Calculated properties

At the r²SCAN level, substitutional V on the Si site at the C-core 30° Shockley partial in CSi (space group F-43m) (Burgers vector 1/6⟨112⟩, line along ⟨110⟩, glide plane (111), core structure: glide set, with its core atoms paired along the line, one defect per 12.3 Å of line) shows a distance between V and its closest neighboring atom at the core, charge 0 of 1.99 Å, a Löwdin Q(V), core site, charge state 0 of 1.13 e, a local magnetic moment of V at the dislocation core, charge state 0 (Hirshfeld partitioning) of 0.93 Bohr magnetons, a separation between the most favourable binding site and the centre of the dislocation core in charge state 0 of 1.4 Å and an excess Voronoi volume of its most stable site in the clean dislocation core, for charge state 0 of 10.7 %.